DFT results

Fr2 I4 Ra1 (No. 12) | r²SCAN+rVV10 | iodine 5p occupation number per atom 5.7 | I 5p-band center vs. VBM (occupied states) -0.89 eV
Ba1 In2 Sb4 (No. 62) | r²SCAN+rVV10 shifted to the HSE06 gap | theoretical offset of the absorption onset above the band gap 0.32 eV | energy at which direct absorption first reaches 10 per micrometre 1.32 eV | absorption coefficient at 589 nm from direct transitions 62 per μm | ideal solar conversion efficiency of a 0.5 micron thick PV cell without phonon-assisted absorption 14.7 %
Mg1 Pd2 (No. 12) | r2SCAN | elastic constant C<sub>46</sub> -9.2 GPa
Ge2 Ni6 Y3 (No. 229) | r2SCAN | Y-4d N(E<sub>F</sub>) per eV per Y atom 0.20 | Ni-3d N(E<sub>F</sub>) per eV per Ni atom 0.30 | Ge-4s N(E<sub>F</sub>) per eV per Ge atom 0.007 | Ge-4p N(E<sub>F</sub>) per eV per Ge atom 0.31
Rh5IrPt4 (P4/mmm) | r2SCAN | magnetisation μ<sub>0M</sub> 0.12 T | spin polarization of the density of states at the Fermi level 1 %
P1 Sc2 Te1 (No. 194) | r2SCAN | hyperbolic window width 0.53 eV | avg. Im ε<sub>inter</sub> for λ from 800 to 2500 nm 5.5
Au3 P7 Si1 (No. 11) | r2SCAN | bulk-to-shear modulus ratio 1.90 | longitudinal wave speed c<sub>L</sub> 4.98 km/s | S-wave velocity V<sub>S</sub> 2.77 km/s | v<sub>m</sub> 3.09 km/s | Debye temperature (Θ<sub>D</sub>) 349 K | minimal lattice thermal conductivity (k<sub>min</sub>) 0.85 W m⁻¹ K⁻¹
Ca6Pd5Sn (Immm) | r2SCAN | hyperbolic window width 0.00 eV | avg. Im ε<sub>inter</sub> for λ from 800 to 2500 nm 43